Formula	Space group	Case	Method	Remark	Result
amorphous Ga-Zn oxide (Ga:Zn = 5:1)	-	random O atom, defect-free	LAK with a full core hole on r2SCAN geometries	such values missed their lab check; a learned potential made the glass	mean O K-edge absorption onset over 64 sites (cross-section threshold 0.25 Mb, 1 eV broadening, calibrated to the measured ZnO peak) 532.68 eV; minimum O K-edge absorption onset over 64 sites (cross-section threshold 0.25 Mb, 1 eV broadening, calibrated to the measured ZnO peak) 531.47 eV; O K-edge onset (σ = 0.25 Mb, 1 eV broadening, calibrated to expt. ZnO peak, max. of 64 sites) 533.50 eV; 1σ(E_onset) for O K-edge absorption over 64 sites 0.44 eV; average O K-edge NEXAFS onset energy (27 sites each bonded to 2 Ga and 1 Zn, 0.25 Mb cross-section criterion, 1 eV broadening, aligned using the experimental ZnO peak) 532.49 eV; mean O K-edge absorption onset over the 26 sites bonded to 3 Ga (cross-section threshold 0.25 Mb, 1 eV broadening, calibrated to the measured ZnO peak) 532.91 eV
rearranged form of bare monoclinic HfO2(001), then modified (O replaced by 2 Br: 2.8 per nm²)	-	recoil ejection of HfBr2 from the surface, kick along the outward normal to the group HfBr2 as a whole with ligands that it shared with its neighbours, which has 3 Hf-O and 2 Br-Hf bonds to the surface and whose Hf lies 2.47 Å below the highest atom, 1.06 nm² cell at 0 K	DFT-r2SCAN	not checked against measurements	frozen-geometry removal energy E_rem of neutral HfBr₂ 14.81 eV
OH-terminated amorphous InGaZnO₄ (6.9 OH nm⁻²)	-	band of the skeletal bend at Al bonded to two Cl and two O (mixed with the Al-Cl stretch of Cl bonded to Al and In; Zn-O stretch of O bonded to Al and two Zn; one mode per cell) at the reacting site before the step O-AlCl2* + H2O → O-AlCl(OH)* + HCl (earlier: AlCl3 monomer binds at O-H and loses Cl as HCl), cell covering 1.2 square nanometres	r2SCAN+rVV10	not checked against measurements; one small patch, and a learned potential made the glass; less sure, as it couples to atoms that were held	IR intensity per cell from the dynamic dipole normal to the surface 32 km/mol
gas-phase reaction MoH2Cp2 + SiF(OH)(OSiH3)2 → MoH(OSiF(OSiH3)2)Cp2 + H2	-	second reactant: a molecular model of a silanol beside a fluoride; surface modeled: silica	transition-state theory with Eckart tunneling on PBE0-D3(BJ)//ωB97X-D3(BJ)	not checked against measurements	log10 of the high-pressure-limit rate constant (cm³ molecule⁻¹ s⁻¹) at 100 °C -37.1; log10 of the high-pressure-limit rate constant (cm³ molecule⁻¹ s⁻¹) at 200 °C -32.7; log10 of the high-pressure-limit rate constant (cm³ molecule⁻¹ s⁻¹) at 300 °C -29.8; log10 of the high-pressure-limit rate constant (cm³ molecule⁻¹ s⁻¹) at 400 °C -27.7
c-BN	-	carbon substitutional on boron complexed with a magnesium substitutional on boron, charge state -1, total spin 1/2, approximate point group C1	PBEsol on HSE06 geometries	this charge is never the stable one	total boron spin population 0.24 electrons; total carbon spin population 0.45 electrons; total magnesium spin population 0.01 electrons; total nitrogen spin population 0.30 electrons
zinc-blende GaAs	F-43m	S on As's site next to a vacancy of Ga, charge 0, spin 1, about Cs symmetry, nucleus: Ga with 4 As at 2.44 to 2.47 Å, 2.44 Å from the atom with the most spin, mean of 2 alike	PBEsol on HSE06 geometries	the ground state is unsure; the isotropic part lacks core polarization	A_iso(⁶⁹Ga) -10.5 MHz; b(⁶⁹Ga) (axial hf term, A∥ = a + 2b) 1.71 MHz
the aqueous oxidation of the Si-H bond of SiH(GeH3)2-H (a cluster model of SiGe) by ClO⁻	-	3 further explicit waters, etchant at 1 mol/L, multistep oxidation	ωB97M-V/SMD//B3LYP-D4	this method missed its lab check; only the oxidant's O transfer was searched, and its Cl transfer may be much faster	contribution of the gas-phase electronic energy to Δ‡G at T = 25 °C -16.9 kJ mol⁻¹; contribution of implicit solvation to the free energy of activation at 25 °C 58.8 kJ mol⁻¹; vibrational zero-point term in the activation Gibbs energy at T = 25 °C 3.9 kJ mol⁻¹; thermal correction to ΔH‡ at 25 °C (ZPE not included) -0.3 kJ mol⁻¹; entropic barrier −TΔS‡ at 25 °C 54.9 kJ mol⁻¹
Si₂H₆* → SiH₃SiH₂* + H* over RuSi(110) in the CsCl structure type, Ru/Si-terminated, carrying 3.1 PF₃/nm²	-	0.97 nm² of surface per periodic cell	r2SCAN+rVV10//rev-vdW-DF2	not checked against measurements; an adsorbate has partly split; it may split as it lands	reaction energy with each species adsorbed separately -0.07 eV
β-Si₃N₄(0001) (NH₂: 6.0 nm⁻², NH: 6.0 nm⁻²)	-	band of the Si-N stretch of NH2 bonded to Hf and Si (one mode per cell) at the reacting site before the step N-Hf(NH2)(NMe2)2* + NH3 → N-Hf(NH2)2(NMe2)* + HNMe2 (earlier: Hf(NMe2)4 binds at N-H and loses NMe2 as HNMe2, then NH3 replaces the grafted group's NMe2 with NH2, releasing HNMe2), cell covering 1.5 square nanometres	r2SCAN+rVV10	-	average length of the stretching bonds 1.758 Å; interatomic force constant along the bond axis, from the Cartesian Hessian 17.0 eV/Å²
adsorbate-free Ge(100) with buckled Ge-Ge dimers in a p(2×2) arrangement	-	C atom (bonded to H, 2 C and Hf; one of 5 alike) of intact adsorbed HfCp(NMe2)3, surface coverage 0.78 nm⁻²	r2SCAN ΔSCF on r2SCAN+rVV10 geometries	not checked against measurements; partly dissociated, with a bond stretched by over 18%	initial-state part of the C 1s shift (relative to C bonded to H, 2 C and Hf in gaseous HfCp(NMe2)3) 1.70 eV
Mo diffusing along the (202̄1)[12̄10] STGB of hcp Ru	-	-	DFT-r2SCAN	this method missed its lab check	total activation energy for diffusion along [12̄10] 3.07 eV; total activation energy for diffusion along [101̄4̄] 4.34 eV; activation energy in the easiest direction minus the bulk value -2.19 eV; ΔQ + E_seg for the direction of lowest activation energy, with ΔQ = Qgb − Q_bulk -2.40 eV
Ga-Zn-O in the amorphous phase (Ga:Zn at. ratio 1:1)	-	O atom (bonded to 2 Ga and 2 Zn; 3.50 Å from the defect) at interstitial H (charge -1; as a hydroxyl; nearest metals Zn at 2.3 Å, Zn at 2.5 Å, Zn at 2.6 Å, Zn at 2.6 Å and Ga at 2.8 Å)	DFT-r2SCAN	such values missed their lab check; a learned potential made the glass; metals trap two of the electrons	C_Q(¹⁷O) 3.44 MHz; asymmetry parameter of the nuclear quadrupole interaction 0.50
cubic NiSi₂	Fm3̄m	interstitial copper atom	RPBE on r2SCAN geometries	not checked against measurements	E_sol(Cu) vs. bulk Cu 2.03 eV
interstitial O near the interface of HfO₂/SiO₂ on Si(110)	-	0.0 Å into the amorphous SiO2 from interface 1, the upper (110) face of Si against SiO2, bonded to 2 Si at charge +2, bonded to 2 Si at charge 0, Fermi level at the VBM of Si, against O2 molecules	DFT-HSE06	one site in one model; its rebonding leaves an atom further out short of a bond; a charge may be bound only by the small cell; not checked against measurements	formation energy (q = +2) -2.73 eV
TaN	Fm-3m	cleavage on the (111) plane, cut between atomic planes 1.27 Å apart, with Ta outermost on one side and N on the other	DFT-r2SCAN	not checked against measurements; in r2SCAN the structure is unstable, or nearly so, even before it's strained	critical cleavage stress σc for rigid separation 42.6 GPa; critical opening δc at peak cohesive stress 0.6 Å
amorphous In-Ga-Zn oxide (In:Ga:Zn = 2:3:1)	-	hydroxyl's O at an O vacancy holding two H (charge +2)	LAK ΔSCF on r2SCAN geometries	a learned potential made the glass; without the cell's charged background, about 0.2 eV higher per unit of positive charge; some sites include a lasting rearrangement of the glass	avg. ΔBE(O 1s) (8 sites, vs. mean O BE of the defect-free film) 1.67 eV; ΔBE(O 1s) relative to the O mean in the defect-free film (min of 8 sites) 1.45 eV; maximum ΔEB(O 1s) over 8 sites, referenced to the mean for O in the defect-free film 2.48 eV
V2AlC	P63/mmc	Re on Al's site	DFT-r2SCAN	-	atomic magnetic moment of rhenium 0 Bohr magnetons; relaxation volume 0.0 Å^3; d_min(Re-V) 2.71 Å; d_min(Re-Al) 2.83 Å
Ge dangling bond with mixed back-bonding (two Si, one Ge) near SiO₂-covered relaxed Si₀.₂₅Ge₀.₇₅(001)	-	0.9 Å into the Si0.25Ge0.75 from interface 1, total charge 0, reaction: Ge• + H2O → Ge-OH + H	HISS + transition-state theory with a kT/h prefactor	one path at one site in one model; the released atom ends up bonded, not free; not checked against measurements	common logarithm of the forward rate coefficient in s⁻¹, with zero-point correction, at 125 °C -0.5; common logarithm of the forward rate coefficient in s⁻¹, with zero-point correction, at 400 °C 5.2
polar orthorhombic HfO₂ (space group 29) with cation-site Sc at 6.25% and compensating O vacancies on 1.56% of the O sublattice	-	(111) thin film, in-plane biaxial strain 0%, one Hf₃₀Sc₂O₆₃ quasirandom supercell, homogeneous ferroelectric switching with the path passing through the tetragonal polymorph	DFT-r2SCAN	not checked against measurements	barrier height for polarization switching 68.1 meV per formula unit; energy of the switched state referenced to the as-built state, dopants staying on the same sites 5.9 meV per formula unit; ½ΔP on switching, c-axis component 48.7 μC cm⁻²
hexagonal Ti	P6₃/mmc	suspended (0001)-oriented film, 5.1 nm in thickness,, 22-layer slab at 300 K, current in the [112̄0] direction	RPBE on rescaled r2SCAN geometries	not checked against measurements; functionals differ widely on its moments	Sharvin conductance per width GSh/W at a Fermi-level offset of -0.2 eV 36.7 G₀/nm; Sharvin conductance per width GSh/W at a Fermi-level offset of -0.1 eV 36.9 G₀/nm; Sharvin conductance per width GSh/W at a Fermi-level offset of +0.1 eV 49.8 G₀/nm; Sharvin conductance per width GSh/W at a Fermi-level offset of +0.2 eV 67.8 G₀/nm
outward diffusion of N at the Si-terminated C49-TiSi2(021) surface	-	axes a < c < b, the most weakly bound atom of an adsorbed layer of 4.9 N atoms/nm² (4 per cell), with the others left on the surface, from its most stable site 2.37 to 4.73 Å deep to that up to 2.37 Å deep	BEEF-vdW on rescaled rev-vdW-DF2 geometries	not checked against measurements; the real surface would probably be partly covered by its own adatoms; a lower minimum on the inner side makes the barrier from there higher	overall barrier height excluding zero-point energy 1.34 eV
gaseous NiF(dmamp)	-	name: (1-dimethylamino-2-methyl-2-propoxo)fluoronickel	binary-encounter-Bethe (BEB) theory on G0W0 levels//ωB97X-D3(BJ)	not checked against measurements	Maxwellian EII rate coefficient at kT_e = 2 eV 3.9e-16 m³/s; Maxwellian EII rate coefficient at kT_e = 3 eV 3.5e-15 m³/s; Maxwellian EII rate coefficient at kT_e = 5 eV 2.5e-14 m³/s; Maxwellian EII rate coefficient at kT_e = 10 eV 1.5e-13 m³/s
cubic Y₂O₃	-	interstitial antimony atom, in the lowest-energy configuration along its migration path	DFT-r2SCAN	a rival form or path lies close; not checked against measurements	lowest eigenvalue of the elastic dipole tensor in charge state -1, with the Fermi level at the VBM (positive for lattice expansion) 13.1 eV; intermediate principal component of the defect elastic dipole in charge state -1, Fermi energy at the valence-band maximum, positive for a defect that expands the host 30.6 eV; largest principal value of the elastic dipole tensor in charge state -1 with the Fermi level at the VBM (positive for lattice expansion) 36.0 eV
Ta2C	P-3m1	dissolved Ga, rich limits set by the pure elements or spontaneous vacancies, ignoring other compounds	PBEsol on r2SCAN geometries	not checked against measurements	equilibrium activation energy for diffusion by the interstitial mechanism, relative to its most stable site (Ta-rich limit) 5.43 eV; equilibrium activation energy for diffusion by the interstitial mechanism, relative to its most stable site (C-rich limit) 6.43 eV
tetragonal TiTaN₂	I4₁/amd	one F atom captured by the N monovacancy, F adjacent to 3 Ta, 3 Ti, 12 N (vacancy creation included, F₂(g) reservoir, removed N to the pure element)	PBEsol on rescaled r2SCAN geometries	not checked against measurements; the real crystal is probably full of vacancies, unlike this ideal one	solution energy E_sol excluding zero-point energy 0.23 eV; heat of solution with the ZPE correction calculated in r2SCAN 0.24 eV
O vacancy plus H close to the interface between Al₂O₃ and the (110) face of In₀.₅Ga₀.₅As	-	0.3 Å deep in amorphous Al₂O₃, taking interface 1, its contact with the top (110) face of In₀.₅Ga₀.₅As, as the origin	HISS	one site in one model; shallow levels aren't counted; the passivant doesn't stay bonded at the defect; includes a wider rearrangement of the stack; its depth differs with its charge	stable charge from the valence band maximum to the conduction band minimum of In₀.₅Ga₀.₅As 1 e
the reaction [CH3][N]1[SiH2]2[N]([CH3])[C]12[CH3]* → [CH3][N]1[SiH]2[N]([CH3])[C]12[CH3]* + H* on Ni/Si-terminated NiSi(010) (axes b < a < c)	-	-	r2SCAN+rVV10//rev-vdW-DF2	not checked against measurements; a bond is so stretched that an adsorbate may be little more than its pieces; a pose with a barely broken bond is lower	reaction energy with each species adsorbed separately -0.51 eV
Si–N bond cleavage in Si(NH₂)₂(OH)-N(SiH₃)₂ (a silicon nitride cluster model) by OH⁻ with N(CH₃)₄⁺ in aqueous solution	-	with 3 extra water molecules treated explicitly, 1 mol L⁻¹ preassembled etchant, via an associative pathway	ωB97M-V/C-PCM//B3LYP-D4	this method missed its lab check; ωB97M-V's Si-N barriers are far below those from measured etch rates	overall free-energy barrier ΔG‡ (25 °C, largest climb from the reactants or any earlier minimum) 58.8 kJ mol⁻¹; common logarithm of the transition-state theory (TST) rate per bond per second with 1 molar pre-associated etchant at 25 °C 2.5
pristine Ag(111)	-	ordered monolayer of the carboxylic acid C12H24O3 (R-COOH → RCOO* + ½ H2, R = 11-hydroxyundecyl), molecules packed at 3.97 per nm², 2 to a cell	rev-vdW-DF2	-	number of gauche defects in the chains 0 per cell; ⟨N_bonds⟩ (molecule–surface) 2.5 per molecule; average length of the bonds between the molecule's oxygen and surface silver 2.33 Å
CCHCHCHC* → CHCHCHC* + C* on N/Ir(111) (N precoverage = 3.9 nm⁻²)	-	1.03 nm² of surface per periodic cell	harmonic transition-state theory on RPBE//rev-vdW-DF2	the barrier may be too high, as the path starts above the reactants' lowest state; the saddle has no imaginary mode on a rigid slab; the layer rearranges into a higher form than its reference, and a lower one may exist	base-10 logarithm of the forward reaction rate constant in s⁻¹ at 200 °C -7.0; base-10 logarithm of the forward reaction rate constant in s⁻¹ at 300 °C -3.5; base-10 logarithm of the forward reaction rate constant in s⁻¹ at 400 °C -1.1; lg(k_rev/s⁻¹) at 300 °C, site-normalised, unit coverages 9.3
aqueous cleavage of the Ga-O bond of Ga(OH)2(H2O)-OSn(OH)3 (a cluster model of an oxide of In, Ga, Zn or Sn, such as IGZO or ITO) by acid hydrolysis with H3O⁺	-	explicit solvation by 3 extra waters, 1 molar etchant, hydrolytic mechanism	PBE0-D3(BJ)/SMD//B3LYP-D4	this method missed its lab check; a structure keeps a stray imaginary mode; includes the metal's uptake of water; the metal may hold too few waters; forms with a further bridge, which can be much lower, were left out	complexation free energy at 25 °C (reactant complex minus separated reactants) -62.4 kJ mol⁻¹
Ga at the As site near the GaAs(110) interface with HfO₂ on top	-	d = 7.3 Å from interface 1 on the GaAs side, upper GaAs (110) face contacting HfO₂, 4×Ga coordination	DFT-HSE06	one site in one model; one charge is only metastable; this method missed its lab check	(+2/+1) charge transition level above the VBM of GaAs -0.37 eV; energy from the +2/+1 defect transition level up to the GaAs CBM 1.62 eV; ε(+2/+1) − E_VBM, a-HfO₂ 3.03 eV; separation between the amorphous HfO₂ conduction-band edge and the +2/+1 trap level, EC − Et 2.52 eV